We ran GGA-PBEsol on the band of the umbrella of CH3 bonded to Al (one mode per cell) at the reacting site after the step AlMe3 → AlMe2* + Me* on bare Rh(111) (1.0 nm² cell) (remark: not checked against measurements; the product may have lower forms) and found that its per-cell infrared absorption intensity for light polarized normal to the surface is 8.9 km/mol.
When the band of the antisymmetric C-H stretch of CH3 bonded to N (the lower in wavenumber of 2 such; 2 modes per cell) at the reacting site after the step Hf(NMe2)4 → Hf(NMe2)3* + NMe2* on adsorbate-free Ge(100) with tilted dimers in a p(2×2) arrangement (1.3 nm² per periodic cell) is calculated with r²SCAN+rVV10 (remark: not checked against measurements; the product may have lower forms), the per-cell infrared absorption intensity for light polarized normal to the surface is 7.7 km/mol.
When the band of the wag of H bonded to Mo and Si (one mode per cell) at the reacting site after the step SiH3(NiPr2) → SiH3* + NiPr2* on bare Mo(110) (1.1 nm² cell) is calculated with GGA-PBEsol (remark: not checked against measurements; the product may have lower forms), the per-cell infrared absorption intensity for light polarized normal to the surface is 0.0 km/mol.
When the band of the symmetric Ru-O stretch of O bonded to C and two Ru (mixed with the skeletal bend at Ru bonded to O and 9 Ru; one mode per cell) at the reacting site after the step OMe* → H2C=O* + H* (earlier: OMe is adsorbed alone) on bare Ru(0001) (1.0 nm² cell) is calculated with GGA-PBEsol (remark: not checked against measurements; the product may have lower forms), the per-cell infrared absorption intensity for light polarized normal to the surface is 2.4 km/mol.
When the band of the bend of SiH bonded to three Si (2 modes per cell) at the reacting site after the step N-H* + Hf(NEtMe)4 → N-Hf(NEtMe)3* + HNEtMe on NH2/H-terminated Si(100)-(2×1) (one of each per dimer, all NH2 on the same side of the dimer row) (1.2 nm² per periodic cell) is calculated with GGA-PBEsol (remark: not checked against measurements; the product may have lower forms; rough, from few k-points), the in-plane infrared intensity I_x + I_y per cell is 560 km/mol.
We ran rev-vdW-DF2 on the band of the symmetric C-H stretch of CH3 bonded to Si (3 modes per cell) at the reacting site after the step SiMe3(NMe2) → SiMe3* + NMe2* on clean Cu(100) surface (1.0 nm² per periodic cell) (remark: not checked against measurements; the product may have lower forms) and found that its per-cell infrared absorption intensity for light polarized normal to the surface is 35 km/mol.
When the band of the rock of CH3 bonded to N (mixed with the bend of NH bonded to C and Hf; the lower in wavenumber of 2 such; one mode per cell) at the reacting site after the step O-HfCl3* + MeNH2 → O-HfCl2(NHMe)* + HCl (earlier: HfCl4 binds at O-H and loses Cl as HCl) on SiO2(101) (α-cristobalite, 4.9 single silanols/nm²) (1.6 nm² per periodic cell) is calculated with rev-vdW-DF2 (remark: not checked against measurements; the product may have lower forms), the per-cell infrared absorption intensity for light polarized normal to the surface is 51 km/mol.
When the band of the O-H stretch of hydrogen-bonded OH bonded to three Hf (one mode per cell) at the reacting site after the step O-H* + O-MoO2Cl* → (O)2MoO2* + HCl (earlier: MoO2Cl2 binds at O-H and loses Cl as HCl) on hydroxylated m-HfO2(-111) with 2.3 terminal and 2.3 bridging OH groups per nm² (1.3 nm² per periodic cell) is calculated with rev-vdW-DF2 (remark: not checked against measurements; other bonds also changed, which the equation doesn't show; the product may have lower forms), the per-cell infrared absorption intensity for light polarized normal to the surface is 43 km/mol.
When the band of the antisymmetric deformation of CH3 bonded to Si (2 modes per cell) at the reacting site after the step SiH3CH3(g) → SiH2CH3* + H* (at the two atoms of one dimer (bare Si and bare Si)) on clean Si0.25Ge0.75(001)-2×1 (2.5 nm² cell) is calculated with GGA-PBEsol (remark: not checked against measurements; the product may have lower forms; rough, from few k-points), the in-plane infrared intensity I_x + I_y per cell is 31 km/mol.
We ran r²SCAN+rVV10 on the band of the symmetric C-H stretch of CH3 bonded to Al (one mode per cell) at the reacting site before the step Cl* + AlMe2* → AlMe2Cl (earlier: AlMe2Cl monomer dissociates at its bond to Cl) on bare Ir(111) (1.0 nm² cell) (remark: not checked against measurements) and found that its per-cell infrared absorption intensity for light polarized normal to the surface is 3.6 km/mol.
When the band of the Mo-N stretch of N bonded to Mo and Si (mixed with the Si-N stretch of N bonded to Mo and Si; twist of NH2 bonded to two Si; one mode per cell) at the reacting site before the step N-MoCl4* + NH3 → N-MoCl3(NH2)* + HCl (earlier: MoCl5 binds at N-H and loses Cl as HCl; one surface proton had also moved) on (0001) surface of β-Si3N4 bearing 6.0 NH2 and 6.0 NH per square nanometer (1.5 nm² per periodic cell) is calculated with r²SCAN+rVV10 (remark: not checked against measurements), the per-cell infrared absorption intensity for light polarized normal to the surface is 170 km/mol.
We ran rev-vdW-DF2 on the band of the scissor of SiH2 bonded to two O (one mode per cell) at the reacting site after the step O-H* + O-SiH2(NHtBu)* → (O)2SiH2* + tBuNH2 (earlier: SiH2(NHtBu)2 binds at O-H and loses NHtBu as tBuNH2) on amorphous InGaZnO4 surface model (OH coverage = 6.9 nm⁻²) (1.2 nm² per periodic cell) (remark: not checked against measurements; one small patch, and a learned potential made the glass; the product may have lower forms) and found that its per-cell infrared absorption intensity for light polarized normal to the surface is 44 km/mol.
We ran GGA-PBEsol on the band of the bend of OH bonded to three Al (the lower in wavenumber of 2 such; 4 modes per cell) at the reacting site before the step O-H* + HfCl4 → O-HfCl3* + HCl on hydroxylated α-Al2O3(1-102) with terminal and bridging OH densities of 4.1 and 4.1 nm⁻² (1.2 nm² per periodic cell) (remark: not checked against measurements; rough, from few k-points) and found that its in-plane infrared intensity I_x + I_y per cell is 330 km/mol.
When the band of the bend of OH bonded to Al and Mo (mixed with the bend of NH bonded to three Al; one mode per cell) at the reacting site after the step O-H* + MoO2Cl2 → O-MoO2Cl* + HCl on AlN(10-10) with OH and H coadsorbed one per site on all first-layer Al and N atoms respectively (0.9 nm² per periodic cell) is calculated with GGA-PBEsol (remark: not checked against measurements; the product may have lower forms), the per-cell infrared absorption intensity for light polarized normal to the surface is 8.9 km/mol.
When the band of the antisymmetric C-H stretch of CH3 bonded to N (the higher in wavenumber of 2 such; one mode per cell) at the reacting site after the step SiMe3(NMe2) → SiMe3* + NMe2* on bare hexagonal La2O3(0001) (1.2 nm² cell) is calculated with rev-vdW-DF2 (remark: not checked against measurements; the product may have lower forms), the per-cell infrared absorption intensity for light polarized normal to the surface is 7.6 km/mol.
When the band of the umbrella of CH3 bonded to N (the lower in wavenumber of 2 such; one mode per cell) at the reacting site after the step SiMe3(NMe2) → SiMe3* + NMe2* on adsorbate-free GaN(10-10) (1.0 nm² per periodic cell) is calculated with GGA-PBEsol (remark: not checked against measurements; the product may have lower forms), the per-cell infrared absorption intensity for light polarized normal to the surface is 0.0 km/mol.